formula & space group & case & theory & work function Φ [eV] \\
\hline
Sn$_6$AsTe$_3$S$_2$ (010) & C2/m & slab thickness = 19.1 Å & TM & 4.49 \\
Mo2CSi & P-6m2 & (11-20) surface, 5.9 Å film & MS-B86bl & 3.80 \\
HfIn$_2$ (010) & Cmmm & slab thickness = 20.2 Å & r2SCAN+SOC & 3.93 \\
Pd2AuZn & Fm-3m & (110) surface, 11.0 Å film & HSE03 & 4.80 \\
Mn$_2$Zr$_2$CGe$_2$ (100) & I4/mmm & slab thickness = 5.7 Å & HSE03 & 3.87 \\
V$_2$MoO$_6$ (001) & P4$_2$/mnm & slab thickness = 8.2 Å & r²SCAN & 4.27 \\
BaNiSi & - & (001) surface slab, ~8 Å thick, indexed on the ordered crystal's axes, outermost Si replaced by Ga & r²SCAN & 3.97 \\
LaNiCuSi$_2$ & - & (100) surface slab, ~8 Å thick, indexed on the ordered crystal's axes, outermost Cu replaced by Ag & r²SCAN & 4.03 \\
BaPdIn (110) & P2$_1$3 & slab thickness = 10.1 Å & r2SCAN+SOC & 2.46 \\
MgZr$_3$Pt$_2$PdAl$_2$ (010) & Amm2 & slab thickness = 18.6 Å & HSE & 3.86 \\
Ir$_2$CuO$_6$ (100) & P4$_2$/mnm & slab thickness = 4.5 Å & HISS & 7.35 \\
TiSi & - & (010) film, about 8 Å thick & LDA & 3.83 \\
NbPd (100) & C2/m & slab thickness = 18.1 Å & HSE & 4.19 \\
Sr$_4$IrAu (101) & P4/mmm & slab thickness = 16.9 Å & LDA & 1.50 \\
W6Mo & C2/m & (100) surface, 9.0 Å film & LDA & 4.50 \\
GdCuIn (10$\bar{1}$0) & P$\bar{6}$2m & slab thickness = 6.4 Å & r²SCAN & 3.15 \\